Simulation summary

Task: estimate the phonons alone in r2SCAN, at 300 K result for orthorhombic Al1 Ge2 Y2 [Immm, #71].
Answer: r2SCAN electron mean free path at 300 K 6.2 nm